Calculated properties

With AM05, we obtain for Zn₃CdGe₂Pb₂As₈ (C2) (remark: doubtful: it includes the strain energy of another functional's geometry) a formation energy referenced to the I4̄2m phases of Zn₂GePbAs₄ and Cd₂GePbAs₄ of 3.454 meV per atom.